DFT results

Formula  Symmetry  System  Method  Remark  Result
substitutional nitrogen (N_O) near the interface in an amorphous HfO2-on-InGaZn4O7 stack, both layers amorphous  -  6.7 Å into the amorphous InGaZn4O7 from interface 1  r²SCAN  one site in one model; shallow levels aren't counted; includes a wider rearrangement of the stack; a more oxidized form may be more stable; its depth differs with its charge  stable charge state at the a-InGaZn4O7 VBM 5 e
α-Al2O3  R-3c  Ca on Al's site next to interstitial H, charge +1, spin 1/2, about C1 symmetry, nucleus: O with 3 Al at 1.85 to 1.94 Å, 1 Ca at 2.08 Å and 1 O at 2.10 Å, 2.1 Å from the atom with the most spin  r²SCAN on HSE06 geometries  in a test radical the isotropic part was over 25% off the all-electron value  isotropic ¹⁷O hyperfine constant A_iso -92.3 MHz; A_dip(¹⁷O) (A∥ = A_iso + 2A_dip) -61.6 MHz
regular As-As bond with added NH near the interface of Al2O3 on As-terminated In0.5Ga0.5As(001)  -  1.2 Å into the In0.5Ga0.5As from interface 1, the upper As-terminated (001) face of In0.5Ga0.5As against Al2O3  HISS  one site in one model; a lower structure may be missing; includes a wider rearrangement of the stack; not checked against measurements  passivation energy relative to molecular N2 and H2, EF at In0.5Ga0.5As mid-gap, negative when exothermic -0.18 eV; passivation reaction energy (negative if exothermic) from NH3, releasing H2 (Fermi level at mid-gap of In0.5Ga0.5As) 1.04 eV
amorphous HfO2 on single-layer MoS2  -  Mo atom (bonded to 5 S at 2.35 to 2.40 Å; 2.4 Å from the defect's centre; 3.0 Å into the monolayer MoS2 from the other interface) at an S vacancy (charge -1; spin moment 1 μB; 1.5 Å into the monolayer MoS2 from the interface) in a stack  PBEsol ΔSCF on HSE06+D3(BJ) geometries  atoms' shifts narrowly missed their lab check; one small model of the interface; the mean of any spin-split line  Mo 3d core-level shift (CLS) referenced to the same atom in the defect-free cell -0.82 eV
zinc-blende AlP  F-43m, No. 216  Nb substituting for Al  r²SCAN with HSE06 band edges  less sure for a partly filled d or f shell  charge-state transition level (+1/+2) referenced to the VBM 0.51 eV; charge-state transition level (+1/+2) under the CBM 1.78 eV; charge-state transition level (0/+1) referenced to the VBM 1.10 eV; charge-state transition level (0/+1) under the CBM 1.18 eV
Zn-Hf co-doped h-BN-like GaN (16.7% Zn, 16.7% Hf of cation sites), constrained to be planar  -  clamped to the wurtzite phase's (0001) plane at -2% biaxial strain, one quasi-random Ga32Zn8Hf8N48 cell  PBEsol  not checked against measurements  energy difference from the wurtzite film, E − E_film(wurtzite) 447.7 meV per formula unit
[TiF3(OH)(H2O)2]/[TiF3(OH)(H2O)2]⁻ redox pair in water  -  -  PBE0-D3(BJ)/SMD//B3LYP-D4 with no outer waters and a literature proton hydration energy  the same calculation in ωB97M-V/SMD missed its lab check; the method's mean absolute error on like measurements is 0.38 V  standard potential E° vs. SHE -0.87 V
hydroxylated anatase TiO2(001) at a terminal OH coverage of 4.7 nm⁻²  -  surface Ti atom (bonded to 5 O, and to O of the adsorbate; 1.3 Å below the adsorbate-free surface's top heavy atom) beside the adsorbed product of the step O-TiI3* + H2O → O-TiI2(OH)* + HI (earlier: TiI4 binds at O-H and loses I as HI), coverage 0.78 per nm²  r²SCAN ΔSCF on r²SCAN+rVV10 geometries  its lab check passed, but had no case like this; the real surface's full reconstruction is left out; the product may have lower forms; less sure, as electrons probably drifted into a level that the hole pulls down; less sure for a transition metal in a compound  Ti 2p3/2 relative binding energy (substrate line set to zero) -0.20 eV; Ti 2p3/2 final-state shift vs. the substrate line -0.08 eV
monoclinic HfO2  P21/c, No. 14  La–Nb complex (La_Hf–Nb_Hf), charge +2, spin 1, about C1 symmetry, nucleus: Nb with 7 O at 1.87 to 2.27 Å, part of the defect, 7.77 Å from the atom with the most spin  HSE06  -  net unpaired spin inside the atomic Voronoi polyhedron 0.000 electrons
acetic acid adsorbed on fluorinated rutile GeO2(110), with 5.6 terminal F and 5.6 bridging F per nm²  -  coverage 0.93 per nm², reacted: split into C2H4OF (with F from the surface, unbound) and O (on Ge), 1 C-O bond opened  r²SCAN+rVV10  not checked against measurements; depends on the slab's thickness; other products may be lower  reactive adsorption energy relative to the gas-phase molecule (negative = exothermic) -0.89 eV
amorphous In-Ga-Zn-O (In:Ga:Zn = 1:4:1)  -  Zn atom (bonded to 4 O; 3.10 Å from the defect) at interstitial H (charge +1; as a hydroxyl; nearest metals Zn at 2.4 Å, Ga at 2.5 Å, Ga at 2.5 Å, In at 2.7 Å and In at 2.8 Å)  r²SCAN  such values missed their lab check; a learned potential made the glass  electric quadrupole interaction constant C_Q(⁶⁷Zn) 22.2 MHz; electric field gradient asymmetry parameter 0.36
non-crystalline Ga-Zn oxide of metal composition Ga:Zn = 1:1  -  Ga atom (with a share of the trapped electrons; neighbours O at 1.87, 1.88 and 2.10 Å; nearest metal Zn at 2.62 Å; 1.49 Å from the defect) at an O vacancy (charge 0; the missing O was bonded to 1 Ga and 2 Zn; nearest metals Ga at 1.5 Å, Zn at 1.6 Å, Zn at 1.8 Å, Zn at 2.9 Å and Zn at 3.8 Å)  LAK on r²SCAN geometries  such values missed their lab check; a learned potential made the glass; the sign means little, as η is near 1  ⁷¹Ga NMR quadrupolar coupling parameter C_Q -29.0 MHz; electric field gradient asymmetry parameter 0.98